Formula; Symmetry; Functional; Result
caesium uranyl nitrate; R-3c, No. 167; r²SCAN; "elastic constant (C11) 13.6 GPa; elastic constant (C12) 11.1 GPa; elastic constant (C13) 6.0 GPa; elastic constant (C33) 28.4 GPa; elastic constant (C44) 3.9 GPa; elastic constant (C14) 0.2 GPa"
half-Heusler LiInSn; -; r²SCAN; "elastic constant (C11) 60.9 GPa; elastic constant (C12) 29.8 GPa; elastic constant (C44) 32.9 GPa"